First-principles data

compound; system; method; remark; result
a free-standing (101) film of 8 cation layers cut from polar orthorhombic (Pca21) Hf0.5Zr0.5O2; polar axis c, Hf and Zr in alternate planes, with 4 H2O taken up on each face and 1 × (H⁺ taken off on the positive face and H⁺ added on the negative face) per 37 Å² cell; r2SCAN+rVV10; not checked against measurements; "polar displacement in the film's middle as a share of the bulk's (along the bulk's direction) 107 %; polar displacement of the cations relative to the anions in the film's middle (in-plane magnitude) 0.217 Å; polar displacement of the cations relative to the anions in the film's middle (toward the positive face) 0.218 Å"
gas-phase H2 activation by Co(CO)3 through oxidative addition to yield CoH2(CO)3; -; PBE0-D3(BJ)//ωB97X-D3(BJ); "the same calculation in ωB97M-V missed its lab check on activation energies; a lower saddle may exist"; transition-state enthalpy at 298 K (relative to the separated reactants, doublet path, step 2 of 2) 32.4 kJ/mol